Calculated properties

ZnPt6La2 (P-3m1, trigonal) was studied in GGA-PBEsol, where its heat of formation equals -0.8 eV per atom. Within r2SCAN+SOC, PdSrP (Amm2, orthorhombic) is found to have a heat of formation of -1.1 eV per atom. CdGa2Se2Te2 (P1) was studied in r2SCAN+rVV10 (remark: doubtful: it includes the strain energy of another functional's geometry), where its heat of formation equals -0.6 eV per atom. A 2D slab of BSe (R3m, rhombohedral) (1 layer) was studied in rev-vdW-DF2 (remark: doubtful: it includes the strain energy of another functional's geometry), where its heat of formation equals -0.1 eV per atom.